Simulation summary

compound & system & method & remark & result \\
\hline
cyclo[CH2CH2CH2CH2CH2CH2CH2CH2]* on Si-terminated PtSi(011) (lattice axes b < a < c) & - & r²SCAN+rVV10//rev-vdW-DF2 & the same calculation in rev-vdW-DF2 missed its lab check & energy of adsorption (negative = exothermic) -0.65 eV; formation energy with CH4(g) and H2(g) as reference states 5.53 eV \\
Si(110) with H termination away from the reaction site & reaction GeH4(g) → GeH3* + H* (dissociative adsorption) at two top atoms that surface each other across a trough (bare Si and bare Si), cell cross-section 1.25 nm² parallel to the surface & r²SCAN+rVV10 & - & ΔE_ZPE of adsorption, prior to reaction 0.02 eV; ZPE(product) − ZPE(separated reactants) 0.05 eV \\
perovskite polymorph of SrTiO3 & (110) film at -3% biaxial strain, space group Imma, pseudocubic axes a ≤ b & DFT-LDA & not checked against measurements & unit cell parameter a 3.842 angstrom; unit cell parameter b 3.842 angstrom; unit-cell dimension c 3.738 angstrom; formula-unit volume 55.08 Å3; mean interoctahedral B–X–B bond angle 166.7 °; largest departure of a unit-cell angle from 90° 3.0 ° \\
SrRuO3/t-BaTiO3 (P4mm)/SrRuO3 (001) junction with SrO-terminated electrodes at zero bias (short circuit) & 17-cation-layer film, TiO2 termination, SrRuO3 (cubic perovskite) strained to the film lattice, abrupt monodomain model & PBEsol on r²SCAN+rVV10 geometries & the same calculation in r2SCAN+rVV10 missed its lab check; a band edge may be pinned at the Fermi level; includes any change in the interface's bonding & Φn(P away from electrode) − Φn(P toward electrode) 0.64 eV \\